First-principles data

Ta₂V₂CN₃ [Fmm2]
functional: r2SCAN
excess enthalpy over a mechanical mixture of Pmm2 TaVN₂ and Pmm2 TaVC₂: 0.853 meV atom⁻¹